Simulation summary

Crystal  Symmetry  Functional  Remark  Mixing energy relative to SnO2 and TiO2 in the Pa-3 structure [meV per atom]
Sn3TiO8  R-3  rigid-ion Morse (force field)  doubtful: the cell and its end members may not have kept one structure  -9.826